{"compound": "In-Ga-Zn oxide (amorphous, 1:3:6 metal atomic ratio)", "system": "O atom (of a hydroxyl; neighbours Zn at 2.01 Å (which has 4 O), Zn at 2.01 Å (4 O), Ga at 2.03 Å (5 O); H at 0.997 Å; 1.0 Å from the defect) at interstitial H (charge +1; as a hydroxyl; nearest metals Zn at 2.3 Å, Zn at 2.4 Å, Ga at 2.5 Å, Zn at 2.6 Å and Ga at 2.7 Å)", "method": "HSE06 on r2SCAN geometries", "remark": "such values missed their lab check; a learned potential made the glass", "nuclear quadrupole coupling constant C_Q of ¹⁷O [MHz]": -4.17, "asymmetry parameter η of the electric field gradient tensor": 0.48}
{"compound": "In-Ga-Zn oxide (amorphous, 1:1:2 metal atomic ratio)", "system": "Zn atom (neighbours O at 1.90, 1.92 and 2.05 Å; nearest metal Zn at 2.88 Å; 2.09 Å from the defect) at an O vacancy with one H 4.0 Å away (charge 0; as H on metal; the missing O was bonded to 2 In and 2 Zn; the metals nearest to the vacant site are Ga at 1.8 Å, In at 2.0 Å, Zn at 2.1 Å, Zn at 2.8 Å and Zn at 3.3 Å)", "method": "r2SCAN meta-GGA", "remark": "not checked against measurements; a learned potential made the glass; the isotropic part lacks core polarization; this form is never the stable one in HSE06", "isotropic part of the ⁶⁷Zn hyperfine interaction [MHz]": 28.3, "smallest-magnitude principal value of the ⁶⁷Zn hyperfine tensor [MHz]": 20.5, "⁶⁷Zn hyperfine tensor eigenvalue of second-largest magnitude [MHz]": 25.3, "principal ⁶⁷Zn HFCC (largest in magnitude) [MHz]": 39.1}
{"compound": "amorphous Al2O3 on amorphous InGaZnO4", "system": "added F atom (bonded to 2 Al at 1.85 to 2.01 Å with an angle of 152°; 4.9 Å into the amorphous Al2O3 from the interface) at an O vacancy with added 2 F (charge 0; 2.4 Å into the amorphous Al2O3 from the interface) in a stack", "method": "r2SCAN ΔSCF on HSE06 geometries", "remark": "atoms' shifts narrowly missed their lab check; one small model of the interface", "core-level F 1s binding energy (on a scale that puts the mean O 1s line of the amorphous Al2O3 at 531 eV, calibrated to one measured line of each element) [eV]": 685.31}
{"compound": "diamond cubic Si", "space_group": "Fd-3m", "system": "B on Si's site next to Se on Si's site, charge 0, spin 1/2, about Cs symmetry, nucleus: Si with 4 Si at 2.36 to 2.37 Å, 5.87 Å from the atom with the most spin, mean of 2 alike", "method": "r2SCAN on HSE06 geometries", "remark": "probably depends on the cell's size; the isotropic part lacks core polarization", "²⁹Si isotropic hyperfine coupling constant [MHz]": -15.3, "b(²⁹Si) (A∥ = a + 2b) [MHz]": -0.42}
{"compound": "α-quartz SiO2", "space_group": "P3221", "system": "P on Si's site next to Sn on Si's site, net spin 1 μB at charge 0 and 0 μB at charge -1, in a metastable form at charge 0", "method": "r2SCAN meta-GGA", "remark": "one vibration describes it poorly; such values missed their lab check", "Huang–Rhys factor S for relaxation in charge state 0 from the geometry of charge state -1": 51, "effective phonon energy ħΩ in charge state 0, along the 0/-1 configuration coordinate [meV]": 25, "Huang–Rhys factor S for relaxation in charge state -1 from the geometry of charge state 0": 60, "effective phonon energy ħΩ in charge state -1, along the 0/-1 configuration coordinate [meV]": 24, "photoluminescence linewidth at 0 K for recombination of a conduction-band electron with the defect in charge state 0 [eV]": 0.53, "photoluminescence linewidth at 0 K for recombination of a valence-band hole with the defect in charge state -1 [eV]": 0.52}
{"compound": "wurtzite AlN", "space_group": "P63mc", "system": "pair made of a substitutional oxygen impurity at the nitrogen site and a substitutional zirconium impurity at the aluminum site, charge 0, spin 1, about Cs symmetry, nucleus: Zr with 4 N at 2.10 to 2.69 Å and 1 O at 2.21 Å, part of the defect and with the most spin", "method": "r2SCAN on HSE06 geometries", "remark": "not checked against measurements; the ground state is unsure", "quadrupolar coupling constant of ⁹¹Zr [MHz]": -13.0}
{"compound": "trigonal Nb2N", "space_group": "P-31m", "system": "F_{i} migration", "method": "RPBE on rescaled r2SCAN geometries", "remark": "not checked against measurements; one hop wasn't confirmed by a DFT saddle, so a barrier may be higher", "diffusion barrier in the (001) plane without zero-point correction [eV]": 0.53, "migration energy Em within the (001) plane including r2SCAN ZPE [eV]": 0.49}
{"compound": "HfO2 in the tetragonal P42/nmc phase with 6.25% scandium and 6.25% vanadium substitution on the cation sublattice", "system": "fully relaxed, single Hf28Sc2V2O64 SQS", "method": "GGA-PBEsol", "remark": "the same calculation in r2SCAN+rVV10 missed its lab check; the tetragonal cell is distorted, and is tetragonal only on average", "energy relative to the polar o-phase (Pca2_1) [meV per formula unit]": 7.3}
{"compound": "hydroxylated MgO(111), with 13.1 bridging OH per nm²", "system": "surface O atom (bonded to 2 H and 3 Mg; donating an H bond to Br, donating 2 H bonds to O; 0.2 Å above the adsorbate-free surface's top heavy atom) beside reacted HBr (split into Br (with no bond to the surface) and H (on O)), coverage 1.09 per nm²", "method": "r2SCAN ΔSCF on r2SCAN+rVV10 geometries", "remark": "its lab check passed, but had no case like this; other products may be lower", "BE(O 1s) relative to E_vac of the surface prior to adsorption (single-line experimental calibration) [eV]": 536.16, "O 1s binding energy shift relative to the substrate peak [eV]": 3.93, "ΔBE_initial(O 1s) vs. substrate peak [eV]": 3.20, "O 1s core-level shift from the substrate line (final-state part only) [eV]": 0.73}
{"compound": "β-Si3N4(0001) with 6.0 NH2 and 6.0 NH per nm²", "system": "band of the umbrella of CH3 bonded to C (6 modes per cell) at the reacting site after the step N-H* + Mo(NtBu)2(NMe2)2 → N-Mo(NtBu)2(NMe2)* + HNMe2, 1.5 nm² cell", "method": "rev-vdW-DF2", "remark": "not checked against measurements; the product may have lower forms", "IIR per cell (E ⊥ surface) [km/mol]": 12}
{"compound": "hydroxylated α-Al2O3(0001) surface with 15.3 bridging OH groups per nm²", "system": "band of the antisymmetric C-H stretch of CH2 bonded to C and Ru (2 modes per cell) at the reacting site after the step Ru(dmbd)(CO)3 → Ru(dmbd)(CO)2* + CO (dmbd = 2,3-dimethylbutadiene), cell area 1.4 nm²", "method": "GGA-PBEsol", "remark": "not checked against measurements; the product may have lower forms", "IIR per cell (E ⊥ surface) [km/mol]": 0.1}
{"compound": "reaction Ru(cymene)(chd)(g) + 2/3 O3(g) → Ru(s) + cyclo[C(C(CH2)(CH3))CHCHC(CH3)CHCH](g) + C6H6(g) + 2 H2O(g)", "system": "chd: 1,3-cyclohexadiene, cymene: p-cymene", "method": "CCSD(T) with measured sublimation enthalpies", "ΔrH(298 K) [eV]": -5.52}
{"compound": "reaction Hf(MeCp)2(NH)* + H* → Hf(MeCp)(NH)* + MeCpH* on Hf/N-terminated HfN(100)", "system": "MeCpH: 1-methylcyclopentadiene", "method": "rev-vdW-DF2", "remark": "this method missed its lab check; an adsorbate's ring lies on the surface, and has nearly left its metal; the barrier may be far too high, as the path may not begin at the reactant's lowest pose; only an estimate, as no saddle converged", "reaction barrier referenced to the separately adsorbed reactants [eV]": 1.55}
{"compound": "SiH2(NHtBu)2 adsorbed on chlorinated rutile TiO2(110), with 2.6 terminal Cl and 2.6 bridging Cl per nm²", "system": "coverage 0.44 per nm², reacted: its Si on 1 O, rearranged, and in the adsorbate 1 Si-H bond opened and 1 N-H bond formed", "method": "RPBE-D3//r2SCAN+rVV10", "remark": "not checked against measurements; depends on the slab's thickness; other products may be lower", "adsorption energy with surface reaction, referenced to the gas-phase molecule (exothermic negative) [eV]": -3.06}
{"compound": "hexagonal WC", "space_group": "P-6m2", "system": "substitutional osmium impurity at the carbon site", "method": "PBEsol on r2SCAN geometries", "remark": "not checked against measurements", "solution energy of Os relative to bulk Os and diamond [eV]": 8.75}
{"compound": "cubic BaZrO3", "space_group": "Pm-3m", "system": "(110) cleavage, Pm-3m perovskite, cleavage through an atomic plane with its atoms shared between the two fracture surfaces, O termination on both", "method": "r2SCAN meta-GGA", "remark": "this cut was chosen for its relaxed work, and a flat one may break fewer bonds", "cleavage stress σ at an opening of 0.15 Å (unrelaxed) [GPa]": 14.5, "cleavage stress σ at an opening of 0.3 Å (unrelaxed) [GPa]": 23.1, "cleavage stress σ at an opening of 0.45 Å (unrelaxed) [GPa]": 27.4, "cleavage stress σ at an opening of 0.6 Å (unrelaxed) [GPa]": 28.7, "cleavage stress σ at an opening of 0.8 Å (unrelaxed) [GPa]": 27.6, "cleavage stress σ at an opening of 1.05 Å (unrelaxed) [GPa]": 23.8}